First-principles data

[MACE-MPA-0 (machine-learned potential)] tetragonal TaRhAuMn (space group I-4m2): formation energy = -0.20 eV/atom
[DFT (r2SCAN)] rhombohedral AlLaAg2 (space group R-3m): formation energy = -0.30 eV/atom
[RPA@r2SCAN] rhombohedral BaHfP2 (space group R-3m): formation energy = -1.25 eV/atom
[optPBE-vdW] MgMnNi4Au2N2 (space group I4/mmm) (remark: not the ground state): formation energy = -0.26 eV/atom